DFT results

Zn and Si co-doped wurtzite AlN (8.33% and 8.33% of cation sites, respectively), film orientation (0001), +1% biaxial strain, Al40Zn4Si4N48 simulation cell, one quasi-random structure by r2SCAN+rVV10 -> effective CN of Al 3.9, mean Al bond length 1.893 Å, effective CN of Zn 4.0, mean Zn bond length 2.023 Å, effective CN of Si 3.9, mean Si bond length 1.786 Å
zinc-blende InAs (space group F-43m), Re on In's site by r2SCAN+rVV10 with HSE06 band edges (remark: a charge may not be stable; this method missed its lab check) -> maximum stable charge state, q_max 2 e
gaseous [VBr4]2 by PBE0-D3(BJ) (remark: a ground state's spin is unsure) -> E(BS singlet) − E(triplet) 0.1 kJ mol⁻¹
Mo(110) with one threefold-site O atom per two top-layer Mo atoms (2×1 periodicity), C atom (bonded to H, O and C, and to 2 Mo of the surface) of intact adsorbed butanal, 0.89 nm⁻² coverage by RPBE ΔSCF on r2SCAN+rVV10 geometries (remark: not checked against measurements) -> core-level C 1s binding-energy shift (relative to C bonded to H, O and C in gaseous butanal, after adding the adsorbate-free surface's work function) -3.65 eV
rutile TiO2 with 1 Nd for Ti and 1 interstitial H in 8 formula units, lowest arrangement found, stress-free, space group P1 by r2SCAN+rVV10 (remark: not checked against measurements; the rutile cell is partly reconstructed) -> mean titanium–ligand distance 1.925 Å, shortest nearest-neighbour bond length at Ti sites 1.801 Å, effective coordination number (ECN) of titanium 5.2, largest deviation of Ti from its ideal lattice site 0.41 Å, mean neodymium–ligand distance 2.324 Å, shortest nearest-neighbour bond length at Nd sites 2.246 Å
Sc-doped m-Hf0.5Zr0.5O2 (P21/c), 18.8 cat% Sc, with 4.69% compensating O vacancies, relaxed lattice parameters and positions (zero stress), one Hf13Zr13Sc6O61 SQS, no configurational averaging by r2SCAN+rVV10 (remark: not checked against measurements) -> B_H 194 GPa, G_VRH 89 GPa
In-Ga-Zn oxide (amorphous, 3:1:2 metal atomic ratio), In atom (with a share of the trapped electrons; neighbours O at 2.05, 2.14, 2.15 and 2.37 Å; nearest metal In at 2.82 Å; 5.1 Å from the defect) at interstitial H (charge -1; as a hydroxyl; nearest metals Zn at 2.3 Å, In at 2.4 Å, In at 2.7 Å, In at 2.8 Å and In at 3.0 Å) by r2SCAN ΔSCF (remark: not checked against measurements; a learned potential made the glass; metals trap two of the electrons, and in HSE06 such forms are almost never as stable as charge +1; includes a lasting rearrangement of the glass; without the cell's charged background, about 0.2 eV higher per unit of positive charge) -> ΔBE(In 3d) relative to the In mean in the defect-free film -0.32 eV
TiN(111) with a full monolayer of O at the next-layer N lattice sites and 1/3 ML H bonded to O, tetrakis(dimethylamido)hafnium adsorbed, surface cell area 0.93 nm² by optB88-vdW//r2SCAN+rVV10 (remark: not checked against measurements; a lower, reacted state exists) -> adsorption energy of the intact molecule, negative when bound -0.79 eV
InGaZnO4 (amorphous), O atom (bonded to 3 In and 1 Zn; 3.95 Å from the defect) at interstitial H (charge -1; as a hydroxyl; nearest metals Ga at 2.5 Å, In at 2.7 Å, In at 2.9 Å, In at 2.9 Å and Zn at 3.0 Å) by HSE06 on r2SCAN geometries (remark: such values missed their lab check; a learned potential made the glass; it may ionize in a larger cell; metals trap two of the electrons, and in HSE06 such forms are almost never as stable as charge +1; includes a lasting rearrangement of the glass) -> ¹⁷O C_Q 2.61 MHz
GaBr2⁻ + Br dissociation channel of electron attachment to an isolated GaBr3 molecule by ωB97M-V//ωB97X-D3(BJ) (remark: not checked against measurements) -> reaction threshold energy from thermochemistry at 0 K 0.23 eV
pseudomorphic rhenium on iridium (100), 2 ML film by r2SCAN+rVV10 -> surface work function 4.86 eV, d_min(first layer–Ir_sub) 2.72 Å, Bader atomic charge averaged over the first layer 0.36 e, unsigned Hirshfeld spin moment per atom in the outermost layer 0.00 μB, top-layer d-band center, ε_d − E_F -0.84 eV
the gas-phase reaction SnH3(SiH3) → SnH2 + SiH4 by transition-state theory on r2SCAN-D4//PBE0-D3(BJ) (remark: not checked against measurements) -> log10 k∞ (s⁻¹) at 200 °C -1.1, log10 k∞ (s⁻¹) at 300 °C 1.4, log10 k∞ (s⁻¹) at 400 °C 3.2
SiH3 adsorbed on the Co/Si-terminated CoSi(100) surface by rev-vdW-DF2 (remark: this method missed its lab check) -> E_f (vs. SiH4(g), H2(g)) -1.21 eV
Σ85 (13 1 0)[001] symmetric tilt grain boundary in bcc W by LAK + Landauer transport (remark: the same calculation in r2SCAN missed its lab check) -> specific resistance (resistance × area) 0.459 fΩ m², ⟨R⟩, average electron reflection probability 26.4 %, area-normalised Landauer conductance, G/A 0.5758 ×10¹⁵ S/m²
In-Ga-Zn oxide (amorphous, 10:1:1 metal atomic ratio), O atom (bonded to 2 Ga and 1 Zn; 2.87 Å from the defect) at interstitial H (charge +1; as a hydroxyl; nearest metals Zn at 2.4 Å, In at 2.6 Å, Ga at 2.6 Å, In at 2.7 Å and In at 2.8 Å) by r2SCAN meta-GGA (remark: such values missed their lab check; a learned potential made the glass) -> ¹⁷O C_Q 4.43 MHz, quadrupolar asymmetry 0.28
the reaction Ti(N(CH3)2)2(Cp)* → Ti(N(CH3)2)2* + (Cp)* on Al-terminated γ-TiAl(110) by rev-vdW-DF2 (remark: this method puts whole depositions too far uphill) -> reaction energy for separately adsorbed reactants and products 0.62 eV
V (space group Im-3m), coherent twin boundary on (112), after sliding sideways from the ideal structure, under 2% tensile biaxial strain in the plane by PBEsol on r2SCAN geometries (remark: not checked against measurements) -> fault energy per unit area 225 mJ/m²
pristine Ru(0001), reaction MoO2Cl2 → MoO2Cl* + Cl* at a full inhibitor layer of trimethoxy(propyl)silane (bound by Si(nPr)(OMe)3 → SiC6H15O3* + ½ H2; 1.9 per nm²), surface cell area 1.57 nm² by r2SCAN+rVV10 (remark: not checked against measurements; the inhibitors move aside, over an unknown barrier) -> ΔE, separated reactants → adsorbed products -3.04 eV
monoclinic zirconia (space group No. 14), W interstitial by r2SCAN with HSE06 band edges (remark: a lower state may be missing; a further charge may be stable) -> maximum stable charge state, q_max 6 e, lowest value of q among the stable charge states 0.00 e
reaction Rh(acac)(CO)2* + O* → Rh(acac)(CO)* + CO2* on Rh(111), acac: acetylacetonate by harmonic transition-state theory on r2SCAN+rVV10//rev-vdW-DF2 (remark: the same calculation in rev-vdW-DF2 missed its lab check on barriers; the saddle is only one stage's, and another may be higher; DFT didn't follow the whole path; the slab's lower magnetic state isn't used) -> log10(k_f/s⁻¹) at 200 °C, per site at unit coverages -0.7, log10(k_f/s⁻¹) at 300 °C, per site at unit coverages 1.7, log10(k_f/s⁻¹) at 400 °C, per site at unit coverages 3.4, log10 of the reverse rate constant in s⁻¹ at 300 °C, per site at unit coverages 8.5
zinc-blende indium phosphide, H interstitial, energetically preferred configuration in each charge state by DD-r2SCAN -> (1+/1-) transition level above the valence band 1.29 eV, pressure dependence of the (+1/-1) level above E_V, d(E_T − E_V)/dP -40 meV/GPa, pressure coefficient of E_C − ε(+1/-1) 128 meV/GPa
isolated neutral H–Ca diatomic system, unrestricted formalism, lowest electronic state obtained by scalar-relativistic ωB97M-V (remark: unlike r2SCAN's) -> N↑ − N↓ at 0.125 Å separation 1
the reaction CH3N(CH3)CH2CHCH2* → N(CH3)2* + CH2CHCH2* on Al-terminated θ-CuAl2(001) by harmonic transition-state theory on RPBE//rev-vdW-DF2 -> 200 °C forward rate constant, log10(k/s⁻¹) 6.0, 300 °C forward rate constant, log10(k/s⁻¹) 7.4, 400 °C forward rate constant, log10(k/s⁻¹) 8.4, log10 of the reverse rate constant in s⁻¹ at 300 °C, per site at unit coverages 0.5, log10 γ at 300 °C, γ = reaction probability per gas-surface collision -6.0
cubic Al2Y (space group No. 227), Al excess of 0.2 at.% by PBEsol + dilute-defect thermodynamics (remark: the same calculation in r2SCAN missed its lab check on diffusion in compounds) -> effective activation energy for Al vacancy-mediated diffusion at 300 °C (formation + migration) 3.03 eV, effective activation energy for Y vacancy-mediated diffusion at 300 °C (formation + migration) 1.44 eV, total effective activation energy Q for diffusion by the Al antisite/vacancy defect pair at 300 °C, sum of formation and migration terms 2.23 eV, total effective activation energy Q for diffusion by the Y antisite/vacancy defect pair at 300 °C, sum of formation and migration terms 6.51 eV, effective activation energy for divacancy-mediated diffusion at 300 °C (formation + migration) 3.56 eV, E_a = E_f + E_m for diffusion by the Al interstitial mechanism at 300 °C, effective value 3.36 eV
B2 nickel monoaluminide (space group No. 221), Sb on the Ni site by RPBE (remark: not checked against measurements) -> relaxation volume 17.2 Å³, formation energy sensitivity to equibiaxial tensile strain in the (001) plane, ∂E_form/∂ε -110 meV/%, dE_f/dε (uniaxial stress ∥ [100], tensile ε > 0) -33 meV/%
single Ga atom on free-standing ML 1T-SnS2 with a top-bottom S vacancy pair at the shortest possible separation by RPBE on r2SCAN+rVV10 geometries (remark: not checked against measurements; may not be converged) -> energy barrier for passing through the monolayer from the landing site 1.12 eV
zircon (ZrSiO4), complex of a H interstitial and a H interstitial, energetically preferred configuration in each charge state by HSE06 hybrid DFT (remark: the pair may not be bound; not checked against measurements) -> (2+/0) transition level above the valence band 3.87 eV, pressure dependence of the (+2/0) level above E_V, d(E_T − E_V)/dP -1 meV/GPa, pressure coefficient of E_C − ε(+2/0) 29 meV/GPa
hexagonal 2H-MoSe2 (P63/mmc) with Mo sites 3.12% occupied by Ta (5.0×10²⁰ dopants/cm³), periodically doped bulk layered solid, neutral dopants, cell held at the pristine r2SCAN+rVV10 size and shape, no spin-orbit interaction by TASK on r2SCAN+rVV10 geometries (remark: not checked against measurements) -> rigid-band Fermi energy measured downward from the valence band edge of the dopant-free host at matched hole density 0.254 eV, rigid-band DOS at E_F of the host at the same p-type carrier concentration 3.1e+21 per eV per cm³
gaseous LiI, name: lithium iodide by binary-encounter-Bethe (BEB) theory on Hartree-Fock orbitals with an ωB97M-V threshold (remark: not checked against measurements) -> maximum total electron-impact ionization cross section 9.42 Å², electron energy at the ionization cross section maximum 43 eV
gaseous HfCp(OMe), name: (cyclopentadienyl)(methoxo)hafnium by ωB97M-V without VV10//ωB97X-D3(BJ) (remark: not checked against measurements; spin-contaminated) -> orientationally averaged static electronic polarizability 19.6 Å³
In-Ga-Zn oxide (amorphous, 4:2:3 metal atomic ratio), O atom (bonded to 1 In, 1 Ga and 2 Zn; 3.26 Å from the defect) at interstitial H (charge +1; as a hydroxyl; nearest metals Ga at 2.4 Å, In at 2.7 Å, Ga at 2.8 Å, In at 2.8 Å and In at 2.8 Å) by r2SCAN meta-GGA (remark: not checked against measurements; a learned potential made the glass; without the cell's charged background, about 0.2 eV higher per unit of positive charge; with the core hole its sign may differ) -> initial-state contribution to the O 1s binding energy shift from the average over O atoms in the defect-free film 0.01 eV, change in the atom's initial-state O 1s binding energy on introducing the defect 0.14 eV
one Pd atom on free-standing monolayer 1H-MoTe2 with one Te vacancy in the upper face by HSE06+rVV10 on r2SCAN+rVV10 geometries (remark: the same calculation in r2SCAN+rVV10 missed its lab check) -> binding energy at the most stable site, relative to the free atom (positive = bound) 4.35 eV, saddle-point energy for permeation relative to the free atom -0.97 eV, energy change from an adatom on the pristine sheet to the most stable site -1.84 eV, energy change from an adatom on the pristine sheet to the transition state for crossing the sheet 1.54 eV